When CH4 adsorbed on Ge(100)-(2×1), with one Cl on each dimer atom (coverage 0.78 per nm², intact) is calculated with r2SCAN+rVV10, the shortest nonbonded distance from adsorbate H to surface Cl is 3.12 Å and the largest change in C-H bond length on adsorption is 0.001 Å.
When a bilayer of GaSe-type Ga2SSe (Se-Ga-Ga-S from the bottom) on H-MoTe2 in AbA BaaB stacking (stacking listed bottom to top, anions in uppercase, layers strained to a common in-plane lattice constant) is calculated with rev-vdW-DF2 (remark: not checked against measurements), the electrostatic potential step (vacuum above minus below) is -215.4 mV, the interlayer shear mode of rigid layers is 15.2 cm-1 and the interlayer breathing mode of rigid layers is 27.0 cm-1.
We ran ωB97M-V//r2SCAN+rVV10 on bis(ethylcyclopentadienyl)ruthenium adsorbed on a full inhibitor layer of acetic acid (bound by AcOH + NH2* → C2H3O2* + NH3; 4.3 per nm²) on a-Si₃N₄ slab terminated by NH₂ (4.3 nm⁻²) and NH (4.3 nm⁻²) (simulation cell cross-section 1.16 nm²) (remark: not checked against measurements; one patch of a glass that a learned potential made; the slab has a lower form) and found that its molecular adsorption energy (negative if bound) is -0.99 eV.
When the band of the Si-O stretch of OH bonded to Si (mixed with the motion of the slab's own bonds; bend of OH bonded to Si; 2 modes per cell) at the reacting site after the step O-H* + SiH2I2 → O-SiH2I* + HI on OH-terminated α-cristobalite SiO₂(101) with 4.9 single Si-OH groups per nm² (supercell cross-section 1.6 nm²) is calculated with rev-vdW-DF2 (remark: the product may have lower forms), the mean length of the stretching bonds is 1.640 Å.
When the reaction MoO2Cl2 → MoO2Cl* + Cl* at a full inhibitor layer of ethanethiol (bound by EtSH → C2H5S* + ½ H2; 5.9 per nm²), less one molecule per cell, on bare Mo(110) slab (simulation cell cross-section 1.54 nm²) is calculated with rev-vdW-DF2//r2SCAN+rVV10 (remark: not checked against measurements; from a constrained structure, not a true saddle; the top may be a constrained point on the way into the layer), the transition-state energy (relative to the separated reactants) is -0.82 eV.
We ran HSE06-D3(BJ)//r2SCAN+rVV10 on the reaction NH2* + H* → NH3(g) (recombinative desorption) at two neighbouring top atoms (Ga-NH2 and Ga-H) on otherwise H-covered In0.25Ga0.75N(0001) (H on three top atoms in four, 1.11 nm² cell) (remark: r2SCAN+rVV10 missed its lab check on barriers; one random arrangement of the alloy) and found that its activation barrier is 1.44 eV, its reverse barrier (from the adsorbed products) is 0.56 eV and its overall barrier (largest rise from any state to a later one, desorption included) is 2.66 eV.
We ran HSE06 on r2SCAN geometries on an In atom (bonded to 6 O at 2.11 to 2.24 Å) in amorphous In-Ga-Zn oxide (In:Ga:Zn = 3:1:1) (defect-free, quenched sample 1) (remark: such values missed their lab check, which had only other elements; a learned potential made the glass) and found that its quadrupole coupling C_Q of ¹¹⁵In is 125 MHz.
We ran LAK on r2SCAN geometries on a Ga atom (bonded to 4 O; 2.81 Å from the defect) at an O vacancy holding one H (charge +1; as H on metal; the missing O was bonded to 2 In, 1 Ga and 1 Zn; nearest metals Zn at 1.8 Å, In at 2.0 Å, In at 2.1 Å, Ga at 2.8 Å and Ga at 3.5 Å) in amorphous In-Ga-Zn oxide (In:Ga:Zn = 3:1:2) (remark: such values missed their lab check; a learned potential made the glass; the sign means little, as η is near 1) and found that its quadrupole coupling C_Q of ⁷¹Ga is -14.0 MHz.
We ran rev-vdW-DF2 on the CCHO/Ru(101̄5) adsorption system and found that its shortest bond from adsorbate C to surface Ru is 1.99 Å, its shortest bond from adsorbate O to surface Ru is 2.14 Å, its C-C bond length within the adsorbate is 1.42 Å, its C-H bond length within the adsorbate is 1.10 Å and its C-O bond length within the adsorbate is 1.35 Å.
We ran r2SCAN+rVV10//rev-vdW-DF2 on cleavage of hydrogen from surface-bound C₂H₄, with CH₂CH and H both staying adsorbed, on Mo₅Si₃(110) terminated by silicon (remark: the same calculation in rev-vdW-DF2 missed its lab check) and found that its activation barrier from the adsorbed reactant is 0.80 eV and its energy of the transition state relative to the gas-phase reactant is -0.81 eV.
We ran r2SCAN ΔSCF on HSE06 geometries on an O atom (bonded to 1 Al at 1.82 Å, 1 Ga at 1.91 Å and 1 In at 2.25 Å; 0.8 Å into the amorphous Al2O3 from the interface) in a stack of Al2O3 on cation-terminated In0.5Ga0.5As(001) (remark: atoms' shifts narrowly missed their lab check; one small model of the interface; the alloy is an ordered stand-in) and found that its core-level O 1s binding-energy shift (relative to the mean line inside the amorphous Al2O3) is -0.48 eV.
We ran ωB97M-V//ωB97X-D3(BJ) on the gas-phase dissociation Te(NCO)2⁻ → Te(NCO) + NCO⁻ (remark: not checked against measurements) and found that its dissociation energy at 0 K is 1.59 eV.
When gaseous Ti(allyl)Cl3 (name: (allyl)trichlorotitanium) is calculated with binary-encounter-Bethe (BEB) theory on Hartree-Fock orbitals with an ωB97M-V threshold (remark: not checked against measurements; Hartree-Fock's electronic state may differ from DFT's), the total electron-impact ionization cross section at 10 eV is 0.103 Å², the total electron-impact ionization cross section at 12 eV is 0.403 Å², the total electron-impact ionization cross section at 15 eV is 2.20 Å², the total electron-impact ionization cross section at 20 eV is 6.58 Å², the total electron-impact ionization cross section at 30 eV is 12.7 Å² and the total electron-impact ionization cross section at 50 eV is 17.8 Å².
We ran PBEsol ΔSCF on r2SCAN geometries on As_Ga in Ga1 N1 (charge 0, atom: N with 4 Ga at 1.87 to 2.21 Å, 2.7 Å from the defect) (remark: such values missed their lab check) and found that its core-level N 1s binding-energy shift (relative to the perfect crystal) is -1.34 eV.
When vacancy-mediated silver diffusion in trigonal N1 Nb2 [P3̄1m] (occupying the Nb lattice site, associated with a missing Nb atom) is calculated with optB86b-vdW on r2SCAN geometries (remark: the same calculation in r2SCAN missed its lab check), the activation energy of diffusion at a fixed vacancy concentration is 2.95 eV.
When an isolated pair of neutral S and Mn atoms (lowest electronic state found, head-on collision, by centre-of-mass energy) is calculated with scalar-relativistic CCSD(T) (remark: not checked against measurements), the distance of closest approach (at 1000 eV) is 0.466 Å and the distance of closest approach (at 3000 eV) is 0.3083 Å.
When Mnᵢ in Al1 N1 (q = +1, defect density 1×10²⁰ cm⁻³, RTA at 300 K, without phonon-carrier scattering) is calculated with HSE06 (partly with r2SCAN force constants) + T-matrix and Boltzmann transport (remark: the same calculation in r2SCAN missed its lab check on dopants that give free carriers; the defect's scattering is probably a little low), the phonon frequency (below which 50% of the heat is carried) is 3.7 THz and the phonon mean free path (below which 50% of the heat is carried) is 380 nm.
We ran scalar-relativistic r2SCAN on an isolated pair of neutral K and Ca atoms (lowest electronic state found, classical scattering by the repulsive part of the potential, by centre-of-mass energy) (remark: not checked against measurements) and found that its momentum-transfer cross section (at 100 eV) is 3.74 Å², its momentum-transfer cross section (at 300 eV) is 2.04 Å², its momentum-transfer cross section (at 1000 eV) is 0.950 Å² and its momentum-transfer cross section (at 3000 eV) is 0.416 Å².
We ran HSE06-D3(BJ)//r2SCAN+rVV10 on the reaction H* + H* → H2(g) (recombinative desorption) at two neighbouring top atoms (Ga-H and Ga-H) on H-covered GaN(0001), with one In atom in the nearest like top site that isn't bonded to the site (75% H coverage of the top-layer atoms, lateral cell area 1.05 nm²) (remark: r2SCAN+rVV10 missed its lab check on barriers; a state may be no true minimum) and found that its reverse barrier (from the adsorbed products) is 0.33 eV.
We ran ωB97M-V//ωB97X-D3(BJ) on the product complex of the gas-phase reaction MoOF4 + SiCl(OSiH3)3 → MoOClF3 + SiF(OSiH3)3 (singlet; second reactant: a molecular model of a chloride; surface modeled: silica) (remark: not checked against measurements) and found that its enthalpy at 298 K relative to the separated reactants is -79.0 kJ/mol.
We ran DFT-HSE06 on an O vacancy near the interface of Hf₀.₅Zr₀.₅O₂/SiO₂ on Si(001) (0.9 Å into the amorphous Hf0.5Zr0.5O2 from interface 3, the second interface of SiO2 with Hf0.5Zr0.5O2, at a site bonded to 1 Si + 2 Zr) (remark: one site in one model; one charge is only metastable; the glass itself may hold the carrier; this method missed its lab check) and found that its vertical level above valence band of Si (charge +1 to 0) is 1.34 eV, its relaxation energy after the vertical transition (charge +1 to 0) is 1.66 eV and its mass-weighted displacement ΔQ between the charge states (+1/0) is 5.7 amu^½ Å.
We ran ωB97M-V/SMD//B3LYP-D4 on the second transition state in the aqueous cleavage of the Si-H bond of Si(OH)F2-H by HF2⁻ (3 further explicit waters, etchant at 1 mol/L, associative path; at this point: Si-F forms and H transfer) and found that its Si-H Wiberg bond order (bond to the leaving group) is 0.80, its intrinsic atomic orbital charge on the central Si is 1.73 e, its intrinsic atomic orbital charge on the leaving H is -0.28 e and its Si-F Wiberg bond order (forming bond) is 0.19.
When F at a vacancy trap on the Al sublattice of cubic Al1 Sc1 [Pm3̄m] (F coordinated by 1 Al and 4 Sc, vacancy formation energy included, F from HF releasing H₂, removed Al referenced to elemental Al) is calculated with r2SCAN+rVV10 on rescaled r2SCAN geometries (remark: not checked against measurements), the solution energy (without zero-point energy) is -0.27 eV and the solution energy (with zero-point energy from r2SCAN) is -0.33 eV.
We ran optB88-vdW//r2SCAN+rVV10 on the reaction [C6H5N]H* + Ta(NMe2)5 → [C6H5N]Ta(NMe2)4* + HNMe2 (Ta(NMe2)5 = pentakis(dimethylamido)tantalum) at a full inhibitor layer of aniline (bound by aniline → C6H6N* + ½ H2; 2.0 per nm²) on bare W(110) slab (simulation cell cross-section 1.48 nm²) (remark: not checked against measurements; an unconfirmed saddle) and found that its transition-state energy (relative to the separated reactants) is -0.43 eV and its activation barrier (from the adsorbed state) is 0.84 eV.
We ran DFT-r2SCAN on a Ga atom (neighbours O at 1.82, 1.84, 1.87 and 1.88 Å; nearest metal Ga at 3.08 Å; 4.75 Å from the defect) at an O vacancy (charge +1; the missing O was bonded to 1 Ga and 2 Zn; nearest metals Ga at 1.9 Å, Zn at 2.3 Å, Zn at 2.3 Å, Zn at 3.1 Å and In at 3.7 Å) in low-density a-InGaZnO₄ model with ρ = 5.24 g·cm⁻³ (remark: not checked against measurements; a learned potential made the glass; this method's Ga and In couplings were 30 to 70% too small in two measured radicals; the isotropic part lacks core polarization; this form is never the stable one in HSE06) and found that its isotropic ⁶⁹Ga hyperfine coupling is 117 MHz, its principal ⁶⁹Ga hyperfine value (smallest in size) is 113 MHz, its principal ⁶⁹Ga hyperfine value (middle in size) is 113 MHz and its principal ⁶⁹Ga hyperfine value (largest in size) is 126 MHz.
When an additional ruthenium atom in an a-C:H matrix with 36 atomic percent hydrogen (net charge +2, Fermi energy at midgap, cell average over ground-state sites) is calculated with r2SCAN+rVV10 on r2SCAN geometries (remark: not checked against measurements; the glass is a bond-switching model), the solution energy (against bulk Ru) is 5.44 eV and the solution energy (against a free Ru atom) is -1.23 eV.
When wurtzite Al0.75Sc0.25N with Si on 12.5% of the cation sites and compensating vacancies on 4.17% of the cation sites (stress-free, one quasi-random Al28Sc12Si6N48 cell) is calculated with HSE06 on r2SCAN+rVV10 geometries (remark: this method missed its lab check), the calculated band gap (counting any defect levels) is 3.74 eV.
When the reaction CNH2* → CNH* + H* on Si-terminated hexagonal MoSi2(10-11) is calculated with rev-vdW-DF2 (remark: not checked against measurements), the reaction energy (each species adsorbed separately) is -0.31 eV.
When the first transition state in the aqueous cleavage of the Si-N bond of SiCl(OH)2-NHSiH3 (a cluster model of nitride with leftover Cl) by water (helped by H3PO4) (3 further explicit waters, etchant at 1 mol/L, associative path; at this point: Si-O forms) is calculated with B3LYP-D4/C-PCM, the Si-N distance (bond to the leaving group) is 1.733 Å, the magnitude of the imaginary frequency is 128 cm-1, the Si-O distance (forming bond) is 2.312 Å and the angle between the forming bond and the bond to the leaving group is 80 degrees.
When the reaction CCHCH2CCCHCHC* → CHCHCCCH2CHC* + C* on Ir(111) is calculated with rev-vdW-DF2 (remark: this method missed its lab check), the activation barrier from the adsorbed reactant is 1.76 eV.
When the gas-phase dissociative electron attachment e⁻ + FeCp → Fe + Cp⁻ is calculated with B2GP-PLYP-D3(BJ)//ωB97X-D3(BJ) (remark: not checked against measurements; a ground state's spin is unsure), the thermochemical threshold energy at 0 K is 0.62 eV.
We ran LC-ωPBE-D3(BJ)/SMD//B3LYP-D4 on the aqueous cleavage of the Si-N bond of Si(OH)3-N(SiH3)2 (a cluster model of silicon nitride) by HF2⁻ (3 further explicit waters, etchant at 1 mol/L, associative path) (remark: this method missed its lab check; ωB97M-V's Si-N barriers are far below those from measured etch rates) and found that its Gibbs energy barrier at 25 °C (largest rise from the reactants or any minimum reached first) is 70.1 kJ/mol and its log10 of the Eyring rate per bond in s⁻¹ (25 °C, 1 mol/L of etchant) is 0.5.